Calculated properties

| crystal | symmetry | theory | result |
|---|---|---|---|
| Ba₂Pd₄GaSb₃ (barium palladium gallium antimonide) | No. 115 | r2SCAN | width of hyperbolic range 0.00 eV; mean interband ε2 from 800 to 2500 nm 29 |
| BaIn4Ga | Cmcm | r2SCAN | mean Bader charge (Ba) 1.18 e; mean Bader charge (In) -0.19 e; mean Bader charge (Ga) -0.43 e |